1. 4H-silicon carbide, boron dopant on a carbon site neighboring a chlorine dopant on a carbon site (BC–ClC), 4H polytype, charge -2, on the C site with 4 Si at 1.88 to 1.90 Å and the C site with 4 Si at 1.89 Å, atom: Cl with 4 Si at 2.17 to 2.62 Å, part of the defect: PBEsol ΔSCF on r2SCAN geometries (remark: such values missed their lab check, which had only other elements) ΔEB(Cl 2p) relative to Cl_C (q = +3) -2.89 eV